Simulation summary

MgZnSSe [P3m1], at 1.5 GPa / HSE06@PBE / calculated electronic band gap: 2.81 eV
HfZr2CN2 [I4mm] / MACE-MPA-0 (machine-learned potential) / lowest zone-centre optic mode frequency (negative when imaginary): 120.9 cm^-1